DFT results

m-hafnia, Al–Lu defect pair (Al_Hf–Lu_Hf), charge state -2; r²SCAN; net Bader charge of one oxygen atom located 4.2 Å from the centre of the defect: -1.37 e